{"compound": "CuBr(110) slab", "system": "reaction CuCl* → Cu vacancy + CuCl(g) at a top Cu atom (originally bonded to 3 Br), periodic surface cell, 1.78 nm² in area", "method": "ωB97M-V//r2SCAN+rVV10", "remark": "not checked against measurements; the whole slab distorted, so it may not be the real surface", "energy to desorb the etch product [eV]": 2.86}
{"compound": "bond-switch-generated a-SiO2 of normal density", "system": "reaction Si-O + HCl → Si-Cl + H-O of one molecule with one Si-O bond, initial adsorbate-free structure, one representative bond, r = 1.62 Å, attacked atom Si (neighbors O ×4), leaving atom O (neighbors Si ×2, bond angle 127°)", "method": "r2SCAN+rVV10", "remark": "the glass is a bond-switching model", "Bader atomic charge Q of the attacked silicon centre [e]": 3.26, "partial charge (Bader) on the leaving O [e]": -1.64}
{"compound": "Al2O3/Al0.25Ga0.75N(0001)", "system": "N atom (bonded to 3 Al at 1.89 to 1.90 Å; 0.0 Å from the defect's centre; 1.3 Å into the Al0.25Ga0.75N from the interface at the N face (000-1) of Al0.25Ga0.75N) at an N dangling bond (backed by three Al) (charge +1; spin moment 2 μB; 1.3 Å into the Al0.25Ga0.75N from the interface at the N face (000-1) of Al0.25Ga0.75N) in a stack", "method": "DFT-HSE06", "remark": "one small model of the interface; the glass has partly ordered", "ground-state N partial charge from intrinsic atomic orbitals [e]": -0.73}
{"compound": "substrate-free ZrO2 film 6 cation layers thick, cut parallel to the (010) plane of the antipolar Pbca crystal", "system": "Miller indices referred to a 10.1 × 5.3 × 5.1 Å cell, 2 HF adsorbed per 51 Å² surface cell on each side", "method": "one-shot HSE06 on r2SCAN+rVV10 orbitals and geometries", "remark": "not checked against measurements; sensitive to the arrangement of H; the k-mesh can miss a band edge", "Eea relative to the bulk conduction-band edge (mean of both sides) [eV]": 2.99}
{"compound": "2H-phase WS2 (P63/mmc) with 2.08% Ge-for-S substitution (dopant concentration 7.7×10²⁰ cm⁻³)", "system": "bulk layered crystal, periodic array of neutral dopants, at the undoped r2SCAN+rVV10 lattice, a competing form, site symmetry 3m", "method": "r2SCAN+rVV10", "remark": "not checked against measurements", "E_rel vs. the preferred configuration of 3m site symmetry [eV]": 0.01, "mean bond distance between the germanium atom and its first neighbours [Å]": 2.500, "displacement Δr of Ge relative to the host lattice site [Å]": 0.14}
{"compound": "amorphous In-Ga-Zn oxide (In:Ga:Zn = 10:1:1)", "system": "O atom (bonded to 3 In and 1 Ga; 3.11 Å from the defect) at interstitial H (charge -1; as a hydroxyl; nearest metals In at 2.5 Å, In at 2.6 Å, In at 2.7 Å, In at 2.7 Å and In at 3.0 Å)", "method": "DFT-r2SCAN", "remark": "not checked against measurements; a learned potential made the glass; it may ionize in a larger cell; metals trap two of the electrons, and in HSE06 such forms are almost never as stable as charge +1; includes a lasting rearrangement of the glass; without the cell's charged background, about 0.2 eV higher per unit of positive charge; with the core hole its sign may differ", "initial-state chemical shift of the O 1s binding energy from its mean in the defect-free film [eV]": 0.47, "initial-state O 1s core-level shift (CLS) from the same atom's binding energy in the pristine structure [eV]": -0.06}
{"compound": "borophosphosilicate glass with three B and two P to 14 Si (modelled as Si28B6P4O75)", "system": "reaction Si-O + CH3OH → Si-OCH3 + H-O of one molecule with one Si-O bond, at one 1.63 Å bond picked for a low transition state, with the attacked Si bonded to 4 O, and the leaving O to 1 P and 1 Si at an angle of 151° to the bond", "method": "rev-vdW-DF2 on r2SCAN+rVV10 geometries", "remark": "the same calculation in r2SCAN+rVV10 missed its lab check on reaction energies; the glass is a bond-switching model", "energy change on reaction, starting from the free gas and the gas-free glass (negative when favoured) [eV]": -0.45}
{"compound": "second intermediate in the aqueous cleavage of the Al-N bond of Al(OH)2(H2O)-NHAl(OH)2(H2O) (a cluster model of AlN) by oxalic acid", "system": "3 further explicit waters, etchant at 1 mol/L, a path on which the metal first binds the new group; at this point: with the bond whole and a new group other than water on the metal", "method": "ωB97M-V/SMD//B3LYP-D4", "Al–N(leaving group) Wiberg bond index": 0.43, "charge of the central Al in Knizia's intrinsic atomic orbital scheme [e]": 1.44, "IAO charge on the leaving N [e]": -1.05}